DFT results

RuCuAl2 (#123); DFT-PBE; ρλ perpendicular to the c-axis 12.38 10⁻¹⁶ Ω m²; ρ_0λ along c 12.37 10⁻¹⁶ Ω m²
α-Zr (P63/mmc), at 6 GPa; DFT-PBEsol; ρλ perpendicular to the c-axis 12.99 10⁻¹⁶ Ω m²; ρ_0λ along c 8.357 10⁻¹⁶ Ω m²
sudburyite (PdSb) (P63/mmc), +3% biaxial strain in the (0001) plane; DFT-r2SCAN; ρλ perpendicular to the c-axis 9.774 10⁻¹⁶ Ω m²; ρ_0λ along c 10.57 10⁻¹⁶ Ω m²; E_strained − E_unstrained 19.40 meV/atom; avg. in-plane stress (+ = tension) 4.794 GPa
Ag2InGe (#123); DFT-PBEsol; ρλ perpendicular to the c-axis 8.702 10⁻¹⁶ Ω m²; ρ_0λ along c 10.84 10⁻¹⁶ Ω m²
MoRh3 (#187); DFT-PBEsol; ρλ perpendicular to the c-axis 5.200 10⁻¹⁶ Ω m²; ρ_0λ along c 11.66 10⁻¹⁶ Ω m²
BaAu2 (#191); PW91; ρλ perpendicular to the c-axis 20.01 10⁻¹⁶ Ω m²; ρ_0λ along c 37.15 10⁻¹⁶ Ω m²
Cu3Au-type Pt3In, under biaxial strain of -1% in the (001) plane; DFT-PBEsol; ρλ perpendicular to the c-axis 9.155 10⁻¹⁶ Ω m²; ρ_0λ along c 9.849 10⁻¹⁶ Ω m²; E_strained − E_unstrained 2.794 meV/atom; avg. in-plane stress (+ = tension) -2.838 GPa
AlCu (#166), keeping the PtCu lattice; DFT (LDA); ρλ perpendicular to the c-axis 7.413 10⁻¹⁶ Ω m²; ρ_0λ along c 10.03 10⁻¹⁶ Ω m²
AuGa2 (Fm-3m), -2.4% uniaxial strain along [001]; DFT-r2SCAN; ρλ perpendicular to the c-axis 10.30 10⁻¹⁶ Ω m²; ρ_0λ along c 11.94 10⁻¹⁶ Ω m²; E_strained − E_unstrained 0.621 meV/atom; σ (uniaxial, tension positive) -0.742 GPa
Ag2InAu (#123); DFT-r2SCAN; ρλ perpendicular to the c-axis 8.953 10⁻¹⁶ Ω m²; ρ_0λ along c 10.61 10⁻¹⁶ Ω m²
Al (Fm-3m), -1.5% biaxial strain in the (001) plane; DFT-PBEsol; ρλ perpendicular to the c-axis 5.131 10⁻¹⁶ Ω m²; ρ_0λ along c 4.933 10⁻¹⁶ Ω m²
ZrHfC2 (#123), keeping the ZrTaC2 lattice; DFT-PBEsol; ρλ perpendicular to the c-axis 29.45 10⁻¹⁶ Ω m²; ρ_0λ along c 28.42 10⁻¹⁶ Ω m²; Poisson's ratio from the Hill-averaged bulk and shear moduli 0.227; polycrystalline longitudinal sound velocity 7.481 km/s; transverse elastic wave velocity in the polycrystal 4.446 km/s; Debye temperature (elastic) 645.1 K